[r2SCAN] Ca4Pt intermetallic (space group Pm-3m): bare plasma frequency ω_pl = 3.32 eV, Fermi velocity v_F (rms) = 4.84 ×10⁵ m/s, ρλ = 23.5 ×10⁻¹⁶ Ω m²